Calculations on CaNi₂Sn (No. 166) with DFT-r2SCAN yield an electrons per atom (filled shells, Ni 3d) of 9.0, a band centre from the Fermi level (filled shells, Ni 3d) of -1.67 eV, an electrons per atom (filled shells, Sn 5s) of 1.5, a band centre from the Fermi level (filled shells, Sn 5s) of -8.25 eV, an electrons per atom (filled shells, Sn 5p) of 3.5 and a band centre from the Fermi level (filled shells, Sn 5p) of -3.19 eV. Calculations on Ag₂NpO₆Sc (No. 14) with DFT-r2SCAN yield a volume of 12.9 Å³ per atom.